| crystal | symmetry | functional | result |
|---|---|---|---|
| CsReCl6 | C2/c | r2SCAN+rVV10 | average Bader volume per Cs atom 34.7 Å3; average Bader volume per Re atom 12.4 Å3; average Bader volume per Cl atom 28.1 Å3 |
| MnCs2Br5 | #123 | r2SCAN+U+rVV10 | average Bader volume per Cs atom 38.0 Å3; average Bader volume per Mn atom 10.7 Å3; average Bader volume per Br atom 37.1 Å3 |
| Pb4LiFr3 | #63 | r²SCAN | average Bader volume per Fr atom 48.9 Å3; average Bader volume per Li atom 4.8 Å3; average Bader volume per Pb atom 51.7 Å3 |
| Zn5Ni2Y4 | #10 | r²SCAN | average Bader volume per Y atom 16.5 Å3; average Bader volume per Ni atom 19.3 Å3; average Bader volume per Zn atom 23.0 Å3 |